Calculated properties

Compound, Case, Functional, Shortest bond from adsorbate F to surface Ru [Å], Largest change in Si-F bond length on adsorption [Å]
SiF4 adsorbed on Ru(0001)-(2×2)-O with 0.25 ML O in hcp hollows, "coverage 0.99 per nm², intact", r²SCAN+rVV10, 2.52, 0.021